Computed values

rutile (TiO2), (100)-oriented surface, d_slab = 4.6 Å
functional: DFT (PBE)
mean distance to the nearest neighbour: 1.824 Å
distance between the film's outermost nuclei: 4.142 Å
shortest distance between two atoms: 1.813 Å